{"formula": "product complex of the gas-phase abstraction Ti(CH3)2Cp2 + O → Ti(CH2)(CH3)Cp2 + OH", "case": "S = 1", "xc": "PW6B95-D3(BJ)//ωB97X-D3(BJ)", "remark": "not checked against measurements", "enthalpy at 298 K with respect to the infinitely separated reactants [kJ mol⁻¹]": -46.2}
{"formula": "gas-phase formation of InBrCl2 and HCl from InCl3 and HBr by protonolysis", "xc": "PBE0-D3(BJ)//ωB97X-D3(BJ)", "enthalpy change from reactants to products at 298 K [kJ mol⁻¹]": -20.0}
{"formula": "bare β-Ga2O3(010)", "case": "C atom (in C4H12NSi; bonded to 3 H and N; 2.5 Å above the adsorbate-free surface's top heavy atom) of reacted SiMe2(NMe2)2 (split into C4H12NSi (on Ga and O) and C2H6N (on Ga)), coverage 0.73 per nm²", "xc": "HSE06 ΔSCF on r2SCAN+rVV10 geometries", "remark": "not checked against measurements; the surface is metastable, as it has a lower form; other products may be lower", "C 1s BE shift referenced to C attached to 3 H and one N in BDMADMS vapor [eV]": 1.08}
{"formula": "Si2H6(ad) → 2 SiH3(ad) on Mo(110) ((CH3)3CN precoverage: 1.7 nm⁻²)", "case": "A = 1.75 nm²", "xc": "harmonic transition-state theory on r2SCAN+rVV10//rev-vdW-DF2", "remark": "the same calculation in rev-vdW-DF2 missed its lab check on clean surfaces' barriers; an adsorbed state may be short-lived; only a state on top of the layer, and a chemisorbed one may have been missed; it may split as it lands; the path may rise further; only an estimate, as no saddle converged; further bonds break past the saddle", "log10 k_fwd (s⁻¹) at 200 °C": 7.0, "log10 k_fwd (s⁻¹) at 300 °C": 7.6, "log10 k_fwd (s⁻¹) at 400 °C": 8.1}